Within DFT (PBEsol), Ag8Sn3 (space group C2/m) is found to have a minimum optical phonon frequency ω_min at the Γ point (imaginary modes negative) of 44.87 1/cm. Within r2SCAN meta-GGA, CdSiAsP (space group I212121) is found to have a formation enthalpy of -0.24 eV/atom. Neutral interstitial carbon (C_{i}) in Ge2SiC (space group Pm) (24-atom supercell) was studied in DFT-LDA, where its N(E) within ~0.4 eV of E_F equals 0.136 states/eV per atom. InAlRu2LaB (space group P4mm) was studied in PBEsol+DMFT, where its largest paramagnetic-state d-shell local moment at long times equals 0.045 μ_B, its maximum short-time (τ = 0) d-shell moment equals 1.462 μ_B and its mass enhancement m*/m equals 1.085. Carbon-site oxygen (O_{C}) in Sc5C (space group R-3m) (on 1 of 4 sublattice sites) was studied in TM, where its N(E) within ~0.4 eV of E_F equals 1.274 states/eV per atom. Within r2SCAN meta-GGA, NbNi3 (space group R-3m) is found to have a unit-cell edge length a of 5.094 angstrom, a lattice constant c of 19.33 angstrom, a density of 9.251 g/cm³, an average nearest-neighbor distance ⟨d_NN⟩ of 2.511 angstrom and a shortest interatomic contact of 2.473 angstrom. A 2D sheet of scandium oxybromide was studied in HSE06 hybrid DFT, where its ionization potential (IP) equals 8.10 eV. VMo (space group Pm-3m) was studied in vdW-DF3-opt2, where its mean atomic volume equals 14.2 Å³/atom. A neutral La interstitial in La2Pt2Pd4B (space group I4/mmm) (36-atom cell, from the pure elements) was studied in PET-OMAD-S (machine-learned potential), where its E_form equals 1.06 eV. The (100) surface of Y4ScAs5 (space group I4/m) (9.0 Å film) was studied in HSE06 hybrid DFT, where its calculated energy band gap equals 0.38 eV. Within MACE-MPA-0 (machine-learned potential), palladium-site platinum (Pt_{Pd}) (site 1 of 2) in Pd3Rh (space group I4/mmm) (on 1 of 24 sublattice sites) is found to have a substitution energy E_sub of -0.18 eV. Within r²SCAN+D3(BJ)-ATM, Ga3In2N3As2 (010) (space group Cm) (slab thickness = 5.4 Å) is found to have an ionization potential (IP) of 5.33 eV.